Computed values

HfTa3Nb3C7 (R3m), at 5 GPa | r2SCAN | DOS near EF (about ±0.4 eV) 0.295 states/eV per atom
MnRuPt2Ni2 (P2/m) | PBEsol | DOS near EF (about ±0.4 eV) 1.320 states/eV per atom | highest spin magnetic moment among all atomic sites 2.861 Bohr magnetons
In4Al2NSb5 (Pm) | r2SCAN | DOS near EF (about ±0.4 eV) 0.141 states/eV per atom
Ti8CdCu3 (C2/m), +1.2% uniaxial strain along [001] | PBEsol | DOS near EF (about ±0.4 eV) 0.917 states/eV per atom | total energy per atom referenced to zero strain 0.566 meV/atom | axial stress under uniaxial loading (tensile positive) 0.742 GPa
Mg3Pb3Cu4In4 (Cm), Cm order with 88% unlike pairs | PBEsol | DOS near EF (about ±0.4 eV) 0.351 states/eV per atom
Ti2Ru2CoCuAl2 (P-4m2), P-4m2 order with 100% unlike pairs | HSE06 | DOS near EF (about ±0.4 eV) 0.294 states/eV per atom
Al6BSb7 (R3m) | optB88-vdW | DOS near EF (about ±0.4 eV) 0.065 states/eV per atom
Au7Ni2In2 intermetallic (Immm) | PBEsol | DOS near EF (about ±0.4 eV) 0.472 states/eV per atom
HfZrSbAs (P-3m1) | mBEEF | DOS near EF (about ±0.4 eV) 0.273 states/eV per atom | ΔE vs. P-6m2 order 1.183 meV/atom
Sb2As2Te3 (Pm), under an applied pressure of 3 GPa | OFR2 | DOS near EF (about ±0.4 eV) 0.190 states/eV per atom
tantalum cobalt selenide TaCoSe5 (Cmcm) | r2SCAN | DOS near EF (about ±0.4 eV) 0.568 states/eV per atom
magnesium titanium oxide MgTi2O4 (Fd-3m), ε_[111] = +2.4%, uniaxial | BEEF-vdW | DOS near EF (about ±0.4 eV) 0.640 states/eV per atom
VAl2Fe intermetallic (I-4m2) | r2SCAN (remark: doubtful) | DOS near EF (about ±0.4 eV) 0.562 states/eV per atom | spin polarization around the Fermi energy -4.74 % | highest spin magnetic moment among all atomic sites 2.160 Bohr magnetons
B3NAs2 (P3m1) | r2SCAN | DOS near EF (about ±0.4 eV) 0.024 states/eV per atom
Ag4AlGa (Pmc21) | vdW-DF2 | DOS near EF (about ±0.4 eV) 0.239 states/eV per atom
vanadium tin selenide VSn3Se8 (P-3m1), -2.25% (0001) biaxial strain, out-of-plane dimension fixed | rev-vdW-DF2 | DOS near EF (about ±0.4 eV) 0.330 states/eV per atom | spin polarization around the Fermi energy 55.74 % | highest spin magnetic moment among all atomic sites 1.373 Bohr magnetons | total energy per atom referenced to zero strain 10.52 meV/atom | average in-plane stress (σxx + σyy)/2 (tensile > 0) -3.140 GPa
C14 Laves phase TiCr2, (0001) biaxial strain, ε = -3% | MS1 | DOS near EF (about ±0.4 eV) 0.756 states/eV per atom | total energy per atom referenced to zero strain 25.25 meV/atom | average in-plane stress (σxx + σyy)/2 (tensile > 0) -9.692 GPa
Hf2Mn4Al3 intermetallic (P-3m1), ferromagnetic configuration | PBEsol+SOC | DOS near EF (about ±0.4 eV) 0.759 states/eV per atom | highest spin magnetic moment among all atomic sites 1.404 Bohr magnetons | largest magnitude of the atomic orbital moment μL 0.023 Bohr magnetons
scandium titanium nitride ScTi5N6 (C2/m), under an applied pressure of 2 GPa | WC | DOS near EF (about ±0.4 eV) 0.382 states/eV per atom
Zr3GeP (Cmcm) | rev-vdW-DF2 | DOS near EF (about ±0.4 eV) 0.616 states/eV per atom
MoMn3Pd12 intermetallic (P4/mmm), under an applied pressure of 6 GPa | OFR2 | DOS near EF (about ±0.4 eV) 0.787 states/eV per atom | spin polarization around the Fermi energy 13.77 % | highest spin magnetic moment among all atomic sites 3.968 Bohr magnetons
hafnium ruthenium nitride Hf3Ru4N7 (C2/m) | r2SCAN | DOS near EF (about ±0.4 eV) 0.537 states/eV per atom
PdMn intermetallic (P4/mmm) | PBEsol | DOS near EF (about ±0.4 eV) 0.544 states/eV per atom | shear modulus (VRH average) 78.64 GPa | E_VRH 201.4 GPa | highest spin magnetic moment among all atomic sites 3.709 Bohr magnetons | νH 0.280 | isotropic aggregate VP 5.177 km s⁻¹ [expt.: PdMn (CuAuI type, P4/mmm): ordered moment = 4.4 μB (for Mn, 298 K, neutron diffraction)]
HfScIr2 (P42/mmc), +3.6% uniaxial strain along [100], other dimensions held | r2SCAN (remark: doubtful: the cells may differ in a second way, such as a distortion that only some of them made, so their differences needn't come from the stated change) | DOS near EF (about ±0.4 eV) 0.653 states/eV per atom
Co2Pt5Ge3Si5 (R3m) | LDA | DOS near EF (about ±0.4 eV) 0.541 states/eV per atom
barium copper oxide BaCu3O4 (Pm-3n) | r2SCAN | DOS near EF (about ±0.4 eV) 0.515 states/eV per atom
W5Mo7 intermetallic (P2/m), (001) biaxial strain, ε = -2% | LDA (remark: doubtful) | DOS near EF (about ±0.4 eV) 0.576 states/eV per atom
IrF2I2 (Cmmm) | vdW-DF2 | DOS near EF (about ±0.4 eV) 0.296 states/eV per atom
Ni3AuSn2 intermetallic (P63/mmc), (0001) biaxial strain, ε = -0.75% | r2SCAN | DOS near EF (about ±0.4 eV) 0.498 states/eV per atom | total energy per atom referenced to zero strain 1.846 meV/atom | average in-plane stress (σxx + σyy)/2 (tensile > 0) -2.253 GPa
zirconium titanium carbide ZrTiC2 (P-3m1) | LDA | DOS near EF (about ±0.4 eV) 0.172 states/eV per atom
Hf4Zn2Cd5 intermetallic (P2/m) | r2SCAN | DOS near EF (about ±0.4 eV) 0.703 states/eV per atom
Ir3NiSi2 (P-4m2) | r2SCAN-L | DOS near EF (about ±0.4 eV) 0.599 states/eV per atom